Simulation summary

We ran TM on Zr2NbAu (P4/mmm) and found that its mean density of states in a window of roughly ±0.2 eV centred on EF is 1.032 states/eV per atom.
When rhombohedral Ru2CoCu (No. 166) is calculated with HISS, the mean density of states in a window of roughly ±0.2 eV centred on EF is 0.412 states/eV per atom, the spin polarisation near the Fermi level is -31.16 % and the maximum spin magnetic moment on a single atom is 2.094 Bohr magnetons.
We ran DFT (LDA) on SnSTe (P3m1) and found that its mean density of states in a window of roughly ±0.2 eV centred on EF is 0.338 states/eV per atom.
When orthorhombic HfV3C4 (No. 25) is calculated with optB86b-vdW, the mean density of states in a window of roughly ±0.2 eV centred on EF is 0.569 states/eV per atom.
We ran DFT-PBEsol on rhombohedral BaNiGa2 (No. 166) (same cell size and shape as BaIrGa2) and found that its mean density of states in a window of roughly ±0.2 eV centred on EF is 0.792 states/eV per atom, its average vF is 4.115 10⁵ m/s, its Drude plasma energy ħω_p averaged over directions is 4.472 eV, its in-plane Drude plasma frequency is 5.089 eV, its Drude plasma frequency for light polarized along c is 2.867 eV and its direction-averaged resistivity scaling figure of merit (ρ0λ) is 12.72 10⁻¹⁶ Ω m².
We ran DFT-PBEsol on cubic Gd3ScC (No. 221) and found that its mean density of states in a window of roughly ±0.2 eV centred on EF is 1.479 states/eV per atom, its spin polarisation near the Fermi level is 11.68 %, its Hill shear modulus is 31.31 GPa, its aggregate Young's modulus Y (VRH) is 80.10 GPa, its elastic tensor component C11 is 102.5 GPa and its elastic tensor component C12 is 39.42 GPa.
We ran SG4 on orthorhombic La4NiGa3 (No. 25) and found that its mean density of states in a window of roughly ±0.2 eV centred on EF is 0.997 states/eV per atom.
When tetragonal MgLa2Y (No. 99) (+1.6% (001) biaxial strain) is calculated with DFT (LDA), the mean density of states in a window of roughly ±0.2 eV centred on EF is 1.216 states/eV per atom, the average vF is 2.908 10⁵ m/s, the total energy per atom referenced to zero strain is 1.158 meV/atom and the ⟨σ∥⟩ (tension positive) is 0.493 GPa.